With r2SCAN, we obtain for the complex formed by an Al-on-La substitution and an Al-on-La substitution in hexagonal La2O3 (P-3m1) (charge 0, Ci but nearly C2h symmetry) a mean distance from Al to 3 O neighbours (for the other of the defect's two Al) of 1.783 Å, a mean distance from Al to 3 O neighbours (for one of the defect's two Al) of 1.783 Å and a net spin moment of 0 μB. With RPBE at r2SCAN's lattice, we obtain for Al on Y's site next to Hf on Y's site in cubic Y2O3 (Ia-3) (charge 0, C1 symmetry) a mean distance from Al to 3 O neighbours (for the defect's Al) of 1.839 Å. Calculations on the complex formed by an Al-on-Sc substitution and an Al-on-Sc substitution in cubic Sc2O3 (q = +1, point group C1) with PBEsol at r2SCAN's lattice yield a mean distance from Al to 3 O neighbours (for the defect's Al with the shorter distance to its nearest O) of 1.903 Å and a mean distance from Al to 5 O neighbours (for the defect's Al with the longer distance to its nearest O) of 1.959 Å.